DFT results

crystal	method	result
orthorhombic PtGe2(010) deposited on monoclinic Ag2ZnSiS4(010)	r²SCAN+rVV10	minimum interfacial distance 2.35 Å; interface dipole potential -0.44 eV
film of cubic BeSe(110) on trigonal Rb2PtC2(10-10)	r²SCAN+rVV10 with HSE06 band edges	valence-band edge of BeSe above that of Rb2PtC2 -3.22 eV; conduction-band edge of BeSe above that of Rb2PtC2 -1.37 eV